DFT results

At the r2SCAN level, Yb6Nb34C39 [I4/m] shows a density ρ of 8.37 g/cm3, a formation energy ΔE_cp relative to the most competing phases of 18 meV atom⁻¹, an E_coh of 7.28 eV/atom and an electronic DOS g(E_F) of 0.37 per eV per atom.

At the r2SCAN level, CoRu3As8 [P2/m] shows a density ρ of 8.07 g/cm3, a formation energy ΔE_cp relative to the most competing phases of 14 meV atom⁻¹, an E_coh of 4.27 eV/atom and an electronic DOS g(E_F) of 0.09 per eV per atom.

At the r2SCAN level, hexagonal RbHf9N10 [P6_3/mmc] shows a density ρ of 12.25 g/cm3, a formation energy ΔE_cp relative to the most competing phases of 23 meV atom⁻¹, an E_coh of 7.09 eV/atom and an electronic DOS g(E_F) of 0.18 per eV per atom.

According to r2SCAN, BaSc11Zr4N16 [I4/mmm] has a density ρ of 5.23 g/cm3, an E_coh of 6.49 eV/atom and an electronic DOS g(E_F) of 0.123 per eV per atom.